{"compound": "RuPd2Pt9", "space_group": "P4/mmm", "method": "DFT (r2SCAN)", "Ru spin moment magnitude (with SOC) [μB]": 1.54}